Computed values

Compound, Space group, Case, Functional, Remark, Result
polar orthorhombic (Pca21) HfO2 with Ba on 3.12% of the cation sites and Mo on 3.12% of the cation sites, -, "zero external stress, random alloy modelled by one Hf30BaMoO64 SQS", r²SCAN+rVV10, -, density 10.206 g/cm³; effective polar phonon frequency 290 cm-1
zinc-blende ZnS, F-43m, "Cu on Zn's site, net spin 1 μB at charge 0 and 0 μB at charge -1", DD-r²SCAN, "the carrier changes its orbital on the way; such barriers missed their lab check, and real ones can be far lower", Marcus capture barrier (hole capture at charge -1) 1.08 eV
"amorphous HfO2 with 6.7 OH per nm², then modified (added HF: 1.7 per nm²)", -, "recoil ejection of HfF(OH) from the surface, 10.69 eV of recoil energy imparted along the outward normal to the entire HfF(OH) moiety, attached via 4 Hf–O bonds with its Hf lying 2.06 Å beneath the topmost atom, 1.19 nm² simulation cell, 0 K, single run", r²SCAN molecular dynamics, "may be off, as the trajectory didn't conserve energy well; a learned potential made the glass", angle of its flight from the normal (as the HfF(OH)3 comes clear) 2 degrees; kinetic energy of its lateral motion (as the HfF(OH)3 comes clear) 0.00 eV; kinetic energy of its rotation and vibration (as the HfF(OH)3 comes clear) 1.26 eV; kinetic energy of the slab (as the HfF(OH)3 comes clear) 2.09 eV; largest displacement in the slab (as the HfF(OH)3 comes clear) 2.08 Å
RuO4* → RuO3* + O* on Ru/Si-terminated CsCl-type RuSi(110) with 12.3 O/nm² preadsorbed, -, 0.97 nm² surface supercell, r²SCAN+rVV10//rev-vdW-DF2, "the same calculation in rev-vdW-DF2 missed its lab check on clean surfaces' barriers; the layer has a lower arrangement that the search missed; the barrier may be too high, as the path starts above the reactants' lowest state; the surface itself rearranges; the layer rearranges into a higher form than its reference, and a lower one may exist; the search may have missed a lower arrangement of the layer; may include a further rebuilding of the surface; any barrier to entering the layer is left out; an earlier saddle may be higher", energy of the transition state relative to the gas-phase reactant -4.95 eV
"initially bare Co(0001), after adsorbing 28.5 H per nm²", -, "reaction 1/2 H2(g) → H(surface), 0.63 nm² cell", rev-vdW-DF2//r²SCAN+rVV10, r2SCAN+rVV10 missed its lab check; a lower structure may exist; its electronic state is in doubt, mean reaction energy (from zero up to this coverage) -0.27 eV; mean reaction energy (from 19.0 per nm² up to this coverage) 0.13 eV
Si2N2O, Cmc2_1, "oxygen–aluminum defect pair (O_{N}–Al_{Si}), charge +1, spin 1/2, about C1 symmetry, nucleus: Al with 2 O at 1.67 to 1.85 Å and 2 N at 1.78 to 1.90 Å, part of the defect, 1.9 Å from the atom with the most spin", HSE06, the isotropic part lacks core polarization, principal ²⁷Al hyperfine value (smallest in size) -25.2 MHz; principal ²⁷Al hyperfine value (middle in size) -27.0 MHz; principal ²⁷Al hyperfine value (largest in size) -27.8 MHz
"OH/H-terminated GaAs(110) (one OH on each surface Ga, one H on each surface As)", -, "band of the antisymmetric deformation of CH3 bonded to Si (6 modes per cell) at the reacting site after the step O-H* + SiMe3(NMe2) → O-SiMe3* + HNMe2, 1.4 nm² supercell", PBEsol, "not checked against measurements; the product may have lower forms; rough, from few k-points", "infrared intensity (per cell, summed over both in-plane directions) 13 km/mol"
SiC, P6_3mc, "substitutional Ta on the Si site at the C core of the basal 30° Shockley partial dislocation, 4H polytype, Burgers vector 1/3⟨1-100⟩, line along ⟨11-20⟩, glide plane (0001), core structure: glide set, with its core atoms paired along the line, one defect per 12.3 Å of line", r2SCAN, not checked against measurements, "transition level above the bulk valence band (+1/0, at the core) 1.06 eV; transition level above the bulk valence band (0/-1, at the core) 1.47 eV; transition level above the bulk valence band (+1/0, in the bulk) 2.18 eV"
"Sr-W co-doped Pbcn HfO2 (6.25 cat.% Sr, 6.25 cat.% W)", -, "zero external stress, random alloy modelled by one Hf28Sr2W2O64 SQS", PBEsol, not checked against measurements, calculated band gap (counting any defect levels) 2.95 eV
amorphous phase of In-Ga-Zn-O with 3:2:1 cation stoichiometry, -, "O atom (bonded to 2 In and 1 Ga; 1.54 Å from the defect) at interstitial H (charge -1; as a hydroxyl; nearest metals Ga at 2.4 Å, Ga at 2.5 Å, Zn at 2.5 Å, In at 2.7 Å and In at 2.7 Å)", HSE06 on r²SCAN geometries, "such values missed their lab check; a learned potential made the glass; it may ionize in a larger cell; metals trap two of the electrons, and in HSE06 such forms are almost never as stable as charge +1", quadrupole coupling C_Q of ¹⁷O 4.19 MHz
2H-AlN, -, "vacancy–germanium defect pair (Vac_{N}–Ge_{Al}), N↑ − N↓ equivalent to 0 μB at q = 0 and 1 μB at q = -1, higher-lying local minimum at q = 0", DD-r²SCAN, one charge is never the lowest (negative U); such values missed their lab check, vertical emission energy if radiative (electron capture at charge 0) 0.62 eV; vertical photoionization energy (electron release from charge -1) 2.26 eV; vertical emission energy if radiative (hole capture at charge -1) 4.39 eV; vertical photoionization energy (hole release from charge 0) 6.03 eV
monoclinic ZrO2, P2_1/c, "vacancy–titanium defect pair (Vac_{O}–Ti_{Zr}), charge 0, spin 1, on the O site with 3 Zr at a mean 2.09 Å, about C1 symmetry, nucleus: Zr with 6 O at 2.04 to 2.16 Å, 4.14 Å from the atom with the most spin", DD-PBE0 on HSE06 geometries, hardly checked against measurements for such a metal; the isotropic part lacks core polarization, axial ⁹¹Zr hyperfine coupling b (A∥ = a + 2b) -3.85 MHz
CH3N(CH3)CH2CHCH2 adsorbed on Al-terminated Ni2Al3(10-11), -, -, detailed balance with unit sticking on RPBE//rev-vdW-DF2, the same calculation in rev-vdW-DF2 missed its lab check on binding energies, log10 of the desorption rate constant in s⁻¹ (200 °C) 5.9; log10 of the desorption rate constant in s⁻¹ (300 °C) 8.4; log10 of the desorption rate constant in s⁻¹ (400 °C) 10.0
"NH2/H-terminated GaN(10-10) (one NH2 on each surface Ga, one H on each surface N)", -, "band of the rock of NH2 bonded to Ga (2 modes per cell) at the reacting site before the step N-H* + SiMe3(NMe2) → N-SiMe3* + HNMe2, 1.0 nm² supercell", r²SCAN+rVV10, -, harmonic wavenumber of the band's lowest mode 849 cm-1; harmonic wavenumber of the band's highest mode 857 cm-1
a Si vacancy near the interface of nitrided SiO2 on the polar faces of 4H-SiC, -, "3.2 Å into the 4H-SiC from interface 1, the Si face, (0001), of 4H-SiC against nitrided SiO2", HISS, one site in one model; a metastable level in HSE06; the same calculation in HSE06 missed its lab check, transition level above valence band of 4H-SiC (-1/-2) 2.58 eV
cyclo[CH2CH2CH2CH2CH2CH2]* → cyclo[CH2CH2CH2CH2CH2CH]* + H* on Pt(111), -, -, harmonic transition-state theory on optB88-vdW//rev-vdW-DF2, the same calculation in rev-vdW-DF2 missed its lab check on barriers, "log10 of the forward rate constant in s⁻¹ (200 °C) 5.5; log10 of the forward rate constant in s⁻¹ (300 °C) 6.8; log10 of the forward rate constant in s⁻¹ (400 °C) 7.7; log10 of the backward rate constant in s⁻¹ (300 °C, per site at unit coverages) 6.4; log10 of the reaction probability per collision from the gas (300 °C) -1.2"